When Ta₄FeIr₃ [I4/mmm] is calculated with GGA-PBEsol (remark: without LO-TO splitting), the highest zone-center phonon frequency is 221 cm⁻¹.
We ran rVV10 on C4H12F4O2Se2Sn2 [P-1] (at 8 GPa) (remark: without LO-TO splitting) and found that its highest zone-center phonon frequency is 3169 cm⁻¹.
We ran HSE06+D3 on C3Cl3N3 [C2/c] (at 8 GPa) and found that its calculated smallest direct gap is 4.832 eV.
When SnPb4SeTe4 [I4/mmm] is calculated with PET-MAD-S 1.6 (machine-learned potential), the bulk modulus is 40 GPa.
We ran HSE on Au₃Ni₅ [I4̄m2] (FM state) and found that its net magnetic moment is 0.57 μB per atom.
We ran PBEsol+D3 on Rb2MgCdF6 [Fm-3m] and found that its mean electron effective mass is 0.49 electron masses.
When InSc₃O₆ [Cm] is calculated with TPSS, the volume is 12.6 Å³ per atom.
We ran r²SCAN on Mg2SiS4 [P-3m1] (+2% uniaxial strain along [11-20]) and found that its volume is 20.1 Å³ per atom.
When In₄BP₄Sb [Imm2] is calculated with MACE-MPA-0 (machine-learned potential), the formation energy is 0.03 eV per atom.
We ran HSE on Co₃CuSe₄S₄ [C2/m] and found that its calculated band gap is 0.00 eV.
We ran PET-OMAD-S (machine-learned potential) on SnGe₉Si₂ [P4̄m2] and found that its elastic constant C44 is 44.96 GPa, its Poisson's ratio (Hill average) is 0.261, its Vickers hardness (empirical estimate) is 5.557 GPa, its longitudinal speed of sound in a polycrystal is 4.793 km/s, its transverse speed of sound in a polycrystal is 2.724 km/s and its elastic Debye temperature is 316.5 K.
We ran r²SCAN on hexagonal ZnTiO₃ (+1% (0001) biaxial strain) (remark: doubtful) and found that its hole mass (harmonic mean over directions) is 1.484 m_e.